Simulation summary

an extra Ga atom in amorphous La2Si2O7, charge 0, mean over cells' lowest sites
functional: r²SCAN
remark: a learned potential made the glass
Ga Bader charge: 0.30 e
total magnetisation: 1 Bohr magnetons

zinc-blende GaAs, As_{Ga}-C_{As} associate, charge -1, atom: Ga with 1 C at 2.05 Å and 3 As at 2.49 to 2.52 Å, 2.0 Å from the defect
functional: r²SCAN
ground-state Bader charge of Ga: 0.81 e
Δq_Bader(Ga) relative to the pristine bulk: 0.14 e

CuAu-type In0.5Ga0.5As, point defect Te_{As}, ordered model with indium and gallium on alternate (001) planes (actual alloy mostly disordered), defect charge +1
functional: r²SCAN
mean Bader charge per atom for 2 Ga atoms lying 2.7 Å from the defect center: 0.67 e
Bader charge of one In atom 2.8 Å from the defect center: 0.70 e
Bader charge of one In atom 2.9 Å from the defect center: 0.70 e
mean Bader charge per atom for 4 As atoms lying 4.0 Å from the defect center: -0.69 e
mean Bader charge per atom for 4 As atoms lying 4.2 Å from the defect center: -0.69 e
mean Bader charge per atom for 3 As atoms lying 4.4 Å from the defect center: -0.68 e

clean (010) surface of β-Ga2O3, surface Ga atom (bonded to 3 O, and to N of the adsorbate; level with the adsorbate-free surface's top heavy atom; Ga-O 1.82 to 1.95 Å, Ga-adsorbate N 2.01 Å) beside reacted SiMe2(NMe2)2 (split into C4H12NSi (on Ga and O) and C2H6N (on Ga)), coverage = 0.73/nm2
functional: r²SCAN on r²SCAN+rVV10 geometries
remark: the surface is metastable, as it has a lower form; other products may be lower
ground-state Bader charge of Ga: 1.84 e
Bader charge of Ga with the core hole (hole charge included): 2.17 e